Simulation summary

Task: estimate the r2SCAN+D3(BJ) result for AlSe (aluminium monoselenide) (space group R-3m, #166).
Answer: relative total energy (R3m phase taken as zero) 5.44 meV/atom

Task: estimate the RPA@r2SCAN result for Ta2GaC (space group R-3m).
Answer: relative total energy (R3m phase taken as zero) 96.93 meV/atom

Task: estimate the PBEsol+D3(BJ) result for ZnCdTe2 (space group P-4m2, #115).
Answer: relative total energy (R3m phase taken as zero) -7.98 meV/atom

Q: What does HSE06+D3(BJ) give for epsilon-indium(II) selenide (remark: doubtful: it includes the strain energy of another functional's geometry)?
A: The relative total energy (R3m phase taken as zero) is -0.08 meV/atom.